orthorhombic PtAl$_{4}$Ge$_{5}$ (Pmma, #51) by DFT (r2SCAN) => formation energy from the elements -0.3 eV per atom
tetragonal Hf$_{2}$FeRh$_{2}$Sn$_{2}$ (P$\bar{4}$m2, #115) by DFT (LDA) => magnetization M 0.0 μB/atom
tetragonal Sr$_{2}$CuNiCoFeN$_{4}$ (I4/mmm, #139) by DFT (r2SCAN) => magnetization M 0.0 μB/atom
tetragonal MnGaSi (P4mm, #99) by DFT (r2SCAN) => calculated density 6.04 g/cm^3, energy above the lowest-energy combination of other phases 76 meV atom⁻¹, crystal binding energy relative to isolated atoms 3.73 eV per atom, density of states at the Fermi energy 0.33 per eV per atom
(11$\bar{2}$0)-oriented rhombohedral Ca$_{3}$Pm$_{3}$TlGeN$_{2}$ surface (R$\bar{3}$m, #166) by r2SCAN+rVV10 => surface energy σ 1.2 J/m²
orthorhombic Ba$_{2}$GaSe$_{3}$ (Cmce, #64) by DFT (r2SCAN) => V/N 34 Å³/atom
(112)-oriented tetragonal Cs$_{2}$SbBrCl$_{5}$ surface (I4$_{1}$/amd, #141) by DFT (r2SCAN) => surface energy σ 0.1 J/m²
trigonal Rh$_{2}$TeO$_{6}$ (P$\bar{3}$1m, #162) by r2SCAN+rVV10 => bulk modulus K 83 GPa
GdCu3O3 (P63/mmc) by DFT (r2SCAN) => formation energy from the elements -1.3 eV per atom
rhombohedral HgFeO$_{3}$ (R$\bar{3}$c, #167) by DFT (r2SCAN) (remark: the magnetic order is undecided) => largest atom-resolved magnetic moment 3.17 μ_B, μ_0M_s 0.85 T, absolute value of the spin polarization at E$_{F}$ 100 %, energetic preference for ferromagnetism over the lowest-lying alternative ordering 3 meV per magnetic atom
orthorhombic BaMnO$_{2}$ (Imma, #74) by DFT (r2SCAN) => calculated density 5.67 g/cm^3, energy above the lowest-energy combination of other phases 86 meV atom⁻¹, crystal binding energy relative to isolated atoms 5.08 eV per atom
monoclinic Ti$_{3}$SiO$_{6}$ (P2$_{1}$/m, #11) by r2SCAN+U => formation energy from the elements -3.1 eV per atom
hexagonal Co$_{5}$Al (P$\bar{6}$2m, #189) by DFT (r2SCAN) => E(lowest collinear) − E(spin spiral) 0.0 meV per magnetic atom, relative reduction in the energy cost of a spin twist due to competing magnetic couplings 10 %, canting angle from collinear alignment of the spin spiral's closest spins that rotate relative to each other 0.00 degrees, magnitude of the spin-spiral wave vector q 0 ° per nm
monoclinic MoNi$_{4}$P (P2$_{1}$/m, #11) by DFT (r2SCAN) (remark: the magnetic order is undecided) => largest atom-resolved magnetic moment 0.84 μ_B, μ_0M_s 0.26 T, absolute value of the spin polarization at E$_{F}$ 48 %, energetic preference for ferromagnetism over the lowest-lying alternative ordering 0.0 meV per magnetic atom
double perovskite Ca$_{2}$FeOsO$_{6}$ by r2SCAN+U => rigidity modulus 85 GPa, E 220 GPa
hexagonal ThTcCo$_{3}$ (P$\bar{6}$m2, #187) by DFT (r2SCAN) => largest atom-resolved magnetic moment 1.65 μ_B, μ_0M_s 0.00 T, absolute value of the spin polarization at E$_{F}$ 0.00 %, energetic preference for ferromagnetism over the lowest-lying alternative ordering -70 meV per magnetic atom
triclinic SiAs$_{2}$Se$_{7}$ (P$\bar{1}$, #2) by r2SCAN+rVV10 => calculated energy band gap 1.5 eV
AlB2-type yttrium diboride by DFT (r2SCAN) => formation energy from the elements -0.6 eV per atom
orthorhombic CoNi$_{2}$Ge$_{2}$ (Pmma, #51) by DFT (r2SCAN) => largest atom-resolved magnetic moment 0.86 μ_B, μ_0M_s 0.00 T, absolute value of the spin polarization at E$_{F}$ 0.00 %, energetic preference for ferromagnetism over the lowest-lying alternative ordering -24.8 meV per magnetic atom
tetragonal TiW$_{4}$Si$_{3}$ (I4/mcm, #140) by DFT (r2SCAN) => magnetization M 0.0 μB/atom
V3Mn2Fe (P-3m1) by DFT (r2SCAN) => V/N 13 Å³/atom
half-Heusler YNiBi (F-43m) by MS2 => calculated density 9.00 g/cm^3
rhombohedral Sr$_{13}$La$_{6}$O$_{19}$ (R$\bar{3}$, #148) by DFT (r2SCAN) => calculated density 5.81 g/cm^3, crystal binding energy relative to isolated atoms 5.63 eV per atom
monoclinic Ir$_{2}$SiO$_{7}$ (C2/c, #15) by r2SCAN+rVV10 => magnetization M 0.0 μB/atom
monoclinic NiCoSe$_{4}$ (P2$_{1}$/c, #14) by DFT (r2SCAN) => formation energy from the elements -0.3 eV per atom
trigonal YIn$_{3}$O$_{3}$ (P3m1, #156) by DFT (r2SCAN) => formation energy from the elements -2.0 eV per atom
trigonal Sm$_{2}$PdGeRu$_{2}$O$_{12}$ (P312, #149) by r2SCAN+rVV10 (remark: 4f moments left out) => magnetization M 0.0 μB/atom
(0001)-oriented rhombohedral MgBe$_{12}$C$_{5}$N$_{2}$ surface (R$\bar{3}$m, #166) by DFT (r2SCAN) => surface energy σ 1.6 J/m²
orthorhombic GeSbSe (Pnna, #52) by r2SCAN+rVV10 => calculated energy band gap 1.4 eV
Sc2TaC2 (P-3m1) by DFT (r2SCAN) => formation energy from the elements -0.8 eV per atom
monoclinic Ga$_{4}$Sn$_{5}$O$_{16}$ (C2/m, #12), spin-paired calculation by r2SCAN+rVV10 => calculated smallest valence-to-conduction band separation at the same k-point 1.18 eV
(111)-oriented tetragonal TaCo$_{6}$Ni surface (P4/mmm, #123) by DFT (r2SCAN) => E$_{vac}$ − E$_{F}$ 4.6 eV